{"compound": "ordered Na0.625Li0.375", "space_group": "Im-3m", "method": "WC", "bulk modulus [GPa]": 9}
{"compound": "VWGeSi3", "space_group": "P4mm", "method": "PBEsol", "bulk modulus [GPa]": 197}